First-principles data

According to r2SCAN, Nb1 P1 (space group I4₁md) has an energy width of the hyperbolic regime of 0.00 eV, a CIELAB chroma C*_ab of 4, a color coordinate L* of 76, a CIELAB a* of 1, a b* value of 4 and a planar-surface α_s of 49 %.